First-principles data

[ωB97M-V//ωB97X-D3(BJ)] gaseous MnH2, name: manganese dihydride: contribution of manganese 3d atomic orbitals to the molecular orbital holding the excess electron in the relaxed anion = 49 %, contribution of manganese 4s atomic orbitals to the molecular orbital holding the excess electron in the relaxed anion = 40 %, excess-electron MO fraction outside the free atoms' occupied AO shells (optimized anion) = 8 %, r_rms (added-electron orbital, anion at its optimized geometry) = 2.1 Å